Task: estimate the HISS + transition-state theory with r2SCAN prefactors result for interstitial chlorine in amorphous In2O3 (site-averaged value) (remark: a learned potential made the glass; not checked against measurements; a lower hop is often missed; one hop doesn't show how mobile it is).
Answer: log10 of the lowest-barrier Cl jump rate, s⁻¹, charge state -1, T = 100 °C -12.1, log10 of the lowest-barrier Cl jump rate, s⁻¹, charge state -1, T = 250 °C -4.9 and log10 of the lowest-barrier Cl jump rate, s⁻¹, charge state -1, T = 400 °C -0.9